First-principles data

[r²SCAN+rVV10 with HSE06 band edges] monolayer PtTe2 on Pt(111) (remark: this method failed a lab check: a barrier's change between two contacts, against spectra): Schottky barrier to the conduction band = 0.994 eV, Schottky barrier to the valence band = -0.343 eV
[r²SCAN+rVV10] ZnSnF₆(011̄2) (R3̄) with an Er(0001) (P6₃/mmc) overlayer: shortest nearest-neighbour distance across the interface = 2.10 angstrom, interface dipole Δ = -2.46 eV
[r²SCAN+rVV10] Bi₂Se₃(0001) (R3̄m) with a TiSi₂(001) (Fddd) overlayer: shortest nearest-neighbour distance across the interface = 2.68 angstrom, interface dipole Δ = -1.01 eV
[HSE06 hybrid DFT] ZnGeAs₂(100) (I4̄2d) on MgSiAs₂(100) (I4̄2d), lattice match 3 (remark: not checked against measurements): band offset VBM(film) − VBM(substrate) = 0.63 eV, band offset CBM(film) − CBM(substrate) = -0.07 eV
[r2SCAN meta-GGA] 3C-SiC(110) contacted by Nb₃Te: interfacial energy = 1.69 J/m^2
[r²SCAN+rVV10] TiSi(001) (FeB type) covered by Bi(0001): reversible work per unit area to separate the interface into two free surfaces = 0.98 J/m^2, adhesion energy Wad (capped at twice the metal's surface energy) = 0.62 J/m^2, contact angle θ = 0 deg, interfacial distance = 2.15 angstrom
[r²SCAN+rVV10] CuGaTe₂(103) (I4̄2d) with a WTe₂(001) (Pmn2₁) overlayer (remark: this method failed a lab check: work of separation): work per unit area to separate the interface into two free surfaces = 0.25 J/m^2
[r²SCAN+rVV10 with HSE06 band edges] Ta₂N(101̄0) (P3̄1m)/GaPO₄(101̄0) (P3₁21) Schottky contact (remark: this method failed a lab check: a barrier's change between two metals on one substrate): Schottky barrier to the conduction band = 0.49 eV, Schottky barrier to the valence band = 6.22 eV
[HSE06 + SOC] MgₓZn₁₋ₓO (x = 0.3125)/ZnO heterojunction, coherently strained to (101̄0)-oriented Mg₀.₃₁₂₅Zn₀.₆₈₇₅O: band offset CBM(second layer) − CBM(first layer) = -0.392 eV, calculated band gap of the first layer = 3.127 eV, calculated band gap of the second layer = 2.473 eV
[HSE06 + SOC] InₓAl₁₋ₓAs (x = 0.5625)/GaSb heterojunction, coherently strained to (110)-oriented GaSb: band offset CBM(second layer) − CBM(first layer) = 0.623 eV, band offset VBM(first layer) − VBM(second layer) = -0.717 eV, calculated band gap of the first layer = 0.687 eV, calculated band gap of the second layer = 0.593 eV
[r²SCAN with HSE06 band edges] 3C-SiC(001) contacted by TiSb₂ (remark: this method failed its lab check): Schottky barrier to the conduction band = 0.50 eV, Schottky barrier to the valence band = 1.72 eV
[r²SCAN+rVV10 with HSE06 band edges] Ag₄SiO₄(111) (P4₂/n) on SrMg₂N₂(101̄1) (P3̄m1): band offset VBM(film) − VBM(substrate) = -0.43 eV, band offset CBM(film) − CBM(substrate) = -1.58 eV